Calculated properties

Calculations on a complex of B-site Mg and N-site O in hexagonal BN (at the measured lattice, charge +1, spin 1/2, about Cs symmetry, nucleus: B with 3 N at 1.42 to 1.45 Å, 1.42 Å from the atom with the most spin, mean of 2 alike) with HSE06 (remark: in a test radical the isotropic part was over 25% off the all-electron value) yield a ¹¹B Fermi contact term A_iso of -11.3 MHz and a ¹¹B anisotropic hyperfine constant b (A∥ = a + 2b) of 2.58 MHz.

Calculations on an O atom (bonded to 5 Zn at 2.01 to 2.20 Å) in amorphous In-Zn mixed oxide with a molar In-to-Zn ratio of 1:2 (no defects, quench #3) with r2SCAN with semicore states (remark: such values missed their lab check; a learned potential made the glass) yield a ¹⁷O quadrupole coupling C_Q (eQV_zz/h) of 2.52 MHz.

Calculations on a shorted capacitor of wurtzite AlN (0001) on Pt(111) and under Ti-ended TiN(111) (8 cation planes thick, fcc Pt and rock-salt TiN strained to fit the film, abrupt single-domain model, polarized away from the top interface) with r2SCAN+rVV10 (remark: not checked against measurements) yield an out-of-plane polarization at the film center normalized to the bulk value of 102 %.

Calculations on Ga-site Cd in GaN (charge state -1) with r2SCAN (remark: such values missed their lab check) yield a mean N 1s BE shift vs. defect-free bulk in the initial-state approximation (3 atoms 2.2 Å from the defect centre, lower-valued of 2 groups at this distance) of -0.99 eV and an initial-state ΔEB(N 1s) w.r.t. perfect crystal (one atom at r = 2.2 Å from defect center, higher-valued of 2 site types at this r) of -0.93 eV.

With binary-encounter-Bethe (BEB) theory on G0W0 levels//ωB97X-D3(BJ), we obtain for gaseous RuF2Cl (name: chlorodifluororuthenium) (remark: not checked against measurements) a rate coefficient for ionization by electron impact (Maxwell–Boltzmann distribution, k_BT_e = 2 eV) of 1.6e-16 m³/s, a rate coefficient for ionization by electron impact (Maxwell–Boltzmann distribution, k_BT_e = 3 eV) of 1.5e-15 m³/s, a rate coefficient for ionization by electron impact (Maxwell–Boltzmann distribution, k_BT_e = 5 eV) of 1.1e-14 m³/s and a rate coefficient for ionization by electron impact (Maxwell–Boltzmann distribution, k_BT_e = 10 eV) of 6.5e-14 m³/s.

With r2SCAN+rVV10, we obtain for an N atom (in C3H10AlN2O; bonded to H, N and Al; accepting an H bond from N) of the adsorbed product of the step N-AlMe(OiPr)* + N2H4 → N-Al(OiPr)(NHNH2)* + CH4 (earlier: AlMe2(OiPr) monomer binds at N-H and loses Me as CH4) on AlN (10-10) face with all top aluminum sites singly occupied by NH2 and all top nitrogen sites singly occupied by hydrogen (surface coverage 1.08 nm⁻²) (remark: the product may have lower forms) a r(N-H) of 1.02 Å, a N–N bond length of 1.44 Å, a r(N-Al) of 1.87 Å, a H···A distance as acceptor A in N–H···A of 2.31 Å and a Δz above the uppermost heavy atom of the adsorbate-free surface of 1.2 Å.

With optB88-vdW//rev-vdW-DF2, we obtain for SiH3SiH2(ads) on Si-terminated t-MoSi2(112) (F precoverage = 16.9 nm⁻²) (1.24 nm² of surface per periodic cell) (remark: the same calculation in rev-vdW-DF2 missed its lab check on clean surfaces; the surface itself rearranges; the layer rearranges into a higher form than its reference, and a lower one may exist; the layer has a lower arrangement that the search missed; may include a further rebuilding of the surface) a formation energy relative to SiH4(g) and H2(g) of 0.25 eV and a shift in adsorption energy vs. the clean surface (positive if weaker) of 1.18 eV.

With r2SCAN on r2SCAN+rVV10 geometries, we obtain for a C atom (bonded to O and Co; one of 6 alike) of intact adsorbed dicobalt hexacarbonyl tert-butylacetylene on hydroxylated monoclinic HfO2(-111), with 2.3 terminal OH and 2.3 bridging OH per nm² (coverage 0.76 per nm²) (remark: less sure, as electrons probably drifted into a level that the hole pulls down) a Bader charge of C with the core hole (hole charge included) of 0.45 e and an extra electrons in the adsorbate's Bader volumes with the core hole relative to the ground state (overestimate of charge transfer) of 0.12.